Computed values

formula & space group & method & remark & formation energy [eV/atom] \\
\hline
Lu$_3$HfPd$_4$ & Cm, No. 8 & DFT-PBEsol & - & -0.84 \\
LiMnSb & P4/nmm, No. 129 & AM05 & not the ground state & 0.00 \\
ScGa$_3$N$_3$As & P3m1, No. 156 & RPA@r2SCAN & - & -0.59 \\
Nb4Ti3Mo2 & P-3m1 & hybrid DFT (HSE06) & doubtful: it includes the strain energy of another functional's geometry & 0.00 \\
Ba4PO & P2/m & DFT (r2SCAN) & - & -1.33 \\
MgCd3S2Se2 & R3m & r2SCAN+rVV10 & - & -0.97 \\
CoMn & Pm-3m & RPA@PBEsol & doubtful: it includes the strain energy of another functional's geometry & -0.05 \\
Ta6GaSi & Pm-3 & SG4 & - & -0.22 \\